Computed values

Compound	Symmetry	Case	Theory	Result
C26H20N2O4S4	C2/c	-	rVV10	ΔHf -0.20 eV atom⁻¹
TlSe-type InGaSe2	-	(001) biaxial strain, ε = +1.2%	HSEsol+SOC	E_strain 1.381 meV/atom; mean biaxial stress (tension positive) 0.733 GPa